BaCa3Pd(10-10) surface [P63/mmc], 14.1 Å thick layer; PET-MAD-S 1.6 (machine-learned potential); specific surface energy 0.36 J/m^2